compound, symmetry, method, net moment [μB/atom]
F3 In1 Ni1, Pm-3m, PBE+U, 0.00